Crystal & Space group & Case & Theory & Remark & Result \\
\hline
NbScY₂O₇ & #63 & - & PBEsol & - & calculated direct gap Eg,dir 2.946 eV \\
ordered MnP₀.₂₅As₀.₇₅ & #6 & under uniaxial strain of +3.6% in the [001] direction, other dimensions fixed & HSE06 & - & near-Fermi-level density of states (DOS, window half-width ≈ 0.2 eV) 0.388 states/eV per atom; spin polarization around the Fermi energy 1.51 %; maximum local spin moment 3.465 Bohr magnetons \\
ordered Hg₀.₄Mg₀.₆S₀.₈Se₀.₂ & #160 & +3% [112̄0]/[0001] shear strain & SCAN+rVV10 & - & calculated direct gap Eg,dir 0.773 eV \\
Ni₃ZnPtFe₅ & #99 & - & PBEsol & - & cell volume per atom 11.6 Å^3/atom \\
MoRu₂AlN₄ & #156 & - & r2SCAN & - & near-Fermi-level density of states (DOS, window half-width ≈ 0.2 eV) 0.428 states/eV per atom \\
ordered In₀.₄Ga₀.₆P₀.₈As₀.₂ & #8 & -1% [100] uniaxial strain & PBEsol & - & E_strain 0.932 meV/atom; longitudinal stress in uniaxial tension (+) or compression (−) -1.251 GPa \\
Ru2As3P & Pm & - & LDA & doubtful: it includes the strain energy of another functional's geometry & formation energy from the elements -0.47 eV per atom \\
MoSbF6 & P3 & - & PBEsol+DMFT & not the ground state & largest local d moment surviving at long times in the paramagnet 2.874 Bohr magnetons; largest unscreened (instantaneous) d-shell local moment 2.967 Bohr magnetons \\
pyrite-type GeN₂ & - & - & HSE06 & - & calculated E_gap 3.87 eV \\
Bi₅Ta₃In & #191 & (101̄0) in-plane biaxial strain of -3%, no out-of-plane cell relaxation & PBEsol & - & near-Fermi-level density of states (DOS, window half-width ≈ 0.2 eV) 0.544 states/eV per atom; E_strain 22.09 meV/atom; mean in-plane stress σ∥ (positive = tensile) -4.542 GPa \\
Mg₃Al₃Si₂TaO₁₄ & #150 & - & HSE06 & - & cell volume per atom 10.6 Å^3/atom \\
Ga2Al4As3Sb3 & P3m1 & - & r2SCAN & - & cell volume per atom 26.1 Å^3/atom \\
NiPt3Te4 & Fmmm & - & TM & - & formation energy from the elements -0.06 eV per atom \\
ordered W₀.₅Mo₀.₅S₀.₂₅Se₁.₇₅ & #156 & (0001) in-plane biaxial strain of +1.5%, no out-of-plane cell relaxation & GLLB-SC & - & me* 0.63 m₀ \\
Ga₇PAs₆ & #160 & - & MACE-MPA-0 (machine-learned potential) & - & cell volume per atom 23.2 Å^3/atom \\
CuOsSc₂ & #123 & - & PBEsol & - & lowest zone-centre optic mode frequency (negative when imaginary) 122.5 1/cm \\
Hf₄N₃ & #12 & - & LDA & - & near-Fermi-level density of states (DOS, window half-width ≈ 0.2 eV) 0.355 states/eV per atom \\
TaCoGe & F-43m & - & r2SCAN & - & cell volume per atom 15.1 Å^3/atom \\
FeLa₂LiO₆ & #148 & - & HSE06 & not the ground state & direction-averaged hole mass mh (harmonic mean) 1.561 m₀; maximum local spin moment 2.712 Bohr magnetons \\
SnMnCl₆ & #149 & - & r2SCAN & not the ground state & C44 20.07 GPa; maximum local spin moment 4.412 Bohr magnetons; ν_VRH 0.281; longitudinal sound speed in the polycrystalline material 4.328 km/s; aggregate shear-wave velocity VS 2.388 km/s; Debye temperature from elastic constants 276.5 K \\
Ga₂Mn₃Si & #65 & - & r2SCAN+rVV10 & - & formation energy from the elements -0.23 eV per atom \\
Au₅Co & #12 & - & r2SCAN & doubtful: the cell may not be fully relaxed & cell volume per atom 16.7 Å^3/atom \\
Zn₃SSe₂ & #156 & - & r2SCAN & - & calculated direct gap Eg,dir 1.977 eV \\
6R-TaSe2 & R3m & -0.5% biaxial strain in the (0001) plane & r2SCAN+rVV10 & - & near-Fermi-level density of states (DOS, window half-width ≈ 0.2 eV) 0.595 states/eV per atom; E_strain 0.696 meV/atom; mean in-plane stress σ∥ (positive = tensile) -1.018 GPa \\